Calculated properties

La<sub>4</sub>YLuO<sub>9</sub> (#8) was studied in MACE-MPA-0 (machine-learned potential), where its lowest Γ-point phonon frequency excluding acoustic modes (imaginary reported as negative) equals 38.33 cm⁻¹.

A sheet of hafnium disulfide (HfS<sub>2</sub>) was studied in r2SCAN, where its CBM depth below vacuum equals 5.03 eV.

SnSi11 (Cm) (-0.75% uniaxial strain along [001]) was studied in PBE0@PBE, where its calculated E<sub>g</sub>^dir equals 1.663 eV.

Within HSE06@PBE, SnGe<sub>2</sub>SiO<sub>8</sub> (#35) (ε<sub>biax</sub> = +2% in the (001) plane, all other strains zero) is found to have a calculated E<sub>g</sub>^dir of 2.821 eV.